{"compound": "CaY₂PtO₆", "space_group": "P2₁/c", "method": "hybrid DFT (HSE06)", "electronic dielectric constant": 4.38, "refractive index": 2.09, "double refraction": 0.058, "reflectance in the transparent region below the gap": 0.125, "clamped-ion polarisability [Å³ per formula unit]": 16.0}
{"compound": "M-type hexaferrite SrFe₁₂O₁₉", "method": "r2SCAN+U and HSE06", "electronic dielectric constant": 5.56, "ionic dielectric constant": 18.6, "refractive index": 2.36, "double refraction": 0.141, "reflectance in the transparent region below the gap": 0.163, "clamped-ion polarisability [Å³ per formula unit]": 50.0}